Simulation summary

With r2SCAN, we obtain for tetragonal ordered Sn0.4Ge0.6 [No. 80] a lattice parameter a of 9.527 angstrom and a c-axis lattice parameter of 6.039 angstrom.
With r2SCAN, we obtain for a Se-on-O substitution in cubic Ra2YOsO6 [No. 225] (1-in-18 replacement) (remark: not the ground state) a cell spin magnetic moment of 9 μ_B and a largest single-site spin moment (m_max) of 1.621 μ_B.
With PET-OMat-S (machine-learned potential), we obtain for an Ir-on-Pt substitution in cubic RhPtSi [No. 216] (1-in-8 replacement) a substitutional energy of 0.56 eV.
With AM05, we obtain for a Cl-on-Te substitution (6-fold site) in hexagonal Nb3Te4 [No. 176] (1-in-16 replacement) (remark: doubtful: it includes the strain energy of another functional's geometry) a substitutional energy of 0.30 eV.
Calculations on an orthorhombic ordered In0.8Al0.2As0.4Sb0.6(100) slab [No. 44] (t_film = 8.9 Å) with LDA yield an electron affinity (EA) of 4.03 eV.
Calculations on a neutral Na vacancy in β-Na2ThF6 (pure-element reservoirs, 27-atom supercell) with r2SCAN+D3(BJ) yield a formation enthalpy of 7.40 eV.
With HSE06, we obtain for a Ni-on-As substitution in orthorhombic Sc4AsTe3 [No. 65] (1-in-4 replacement) a density of states N(E) averaged over approximately EF ± 0.4 eV of 0.370 states/eV per atom.
With PBEsol, we obtain for the (110) surface of TaCoAl2 [P4/mmm] (10.0 Å film) a density of states N(E) averaged over approximately EF ± 0.2 eV of 0.561 states/eV per atom, a spin polarization P close to the Fermi level of -11.26 % and a largest single-site spin moment (m_max) of 0.577 μ_B.
Calculations on Lu2NbVO8 [C2] with MS-PBEl (remark: doubtful: it includes the strain energy of another functional's geometry) yield an E_form of -2.99 eV atom⁻¹.
Calculations on a hexagonal ordered HfSb0.25As0.25P0.5(11-20) slab [No. 187] (t_film = 5.6 Å) with PBEsol yield an E_surf of 1.82 J/m2.
Calculations on a Sc-on-Ta substitution (next to 2 Ag, 7 Al, 3 Cu and 4 Ta) in monoclinic Ta2AgCuAl2 [No. 6] (1-in-12 replacement) with r2SCAN yield a density of states N(E) averaged over approximately EF ± 0.4 eV of 0.640 states/eV per atom.
With r2SCAN, we obtain for the (11-20) surface of MoGeO2 [R-3m] (8.4 Å film) (remark: doubtful) an E_vac − EF of 3.72 eV.
Calculations on a Sn-on-Al substitution in trigonal Cs2LiAlCl6 [No. 164] (doped with 16.7% tin) with r2SCAN50 yield a calculated electronic gap between occupied and empty levels of 3.538 eV, a cell spin magnetic moment of 1 μ_B and a largest single-site spin moment (m_max) of 0.339 μ_B.
With r2SCAN+D4, we obtain for a trigonal SrCuO6I(11-20) slab [No. 149] (t_film = 10.3 Å) an electron affinity (EA) of 5.74 eV.
With r2SCAN, we obtain for an orthorhombic NbW(110) slab [No. 38] (t_film = 7.8 Å) an E_surf of 3.17 J/m2.
With r2SCAN+D3(BJ), we obtain for a neutral Zn vacancy in rhombohedral Mg5Zn [No. 155] (48-atom simulation cell) (remark: doubtful) a density of states N(E) averaged over approximately EF ± 0.4 eV of 0.306 states/eV per atom.